Task: estimate the r²SCAN+rVV10//rev-vdW-DF2 result for the reaction NiCp(NO)* + H* → Ni(NO)* + CpH* on Al/Ni-terminated NiAl(110) precovered with 10.7 H per nm² (supercell area of 0.94 nm²) (remark: the same calculation in rev-vdW-DF2 missed its lab check on clean surfaces' barriers; the layer rearranges into a higher form than its reference, and a lower one may exist; the path's real top is probably higher; the barrier may be too low, as DFT didn't follow the whole path; a lower path may have been missed; only an estimate, as no saddle converged).
Answer: E_TS − E_IS, with the reactants adsorbed separately as the initial state 2.42 eV

Q: What does RPBE//rev-vdW-DF2 give for the elementary step RuCl2(CO)3* + B* ⟶ RuCl(CO)3* + BCl* on B-precovered Ru(0001) at 23.9 B per nm² (supercell area of 1.59 nm²) (remark: an adsorbed state may be short-lived; the barrier may be too high, as the path starts above the reactants' lowest state; the surface itself rearranges; the layer rearranges into a higher form than its reference, and a lower one may exist; the search may have missed a lower arrangement of the layer)?
A: The E_TS − E_IS, with the reactants adsorbed separately as the initial state is 2.30 eV.

Task: estimate the optB88-vdW//rev-vdW-DF2 result for the reaction Al(C2H5)3Br* + ZrBr3* → Al(C2H5)2Br* + Zr(C2H5)Br3* on Al-terminated D023-ZrAl3(110) (remark: the same calculation in rev-vdW-DF2 missed its lab check).
Answer: E_TS − E_IS, with the reactants adsorbed separately as the initial state 0.33 eV

Q: What does RPBE//rev-vdW-DF2 give for the reaction H2O* + O* → 2 OH* on Al/Co-terminated CoAl(110) precovered with 6.6 AlCl per nm² (supercell area of 0.91 nm²) (remark: an adsorbed state may be short-lived)?
A: The E_TS − E_IS, with the reactants adsorbed separately as the initial state is 0.31 eV.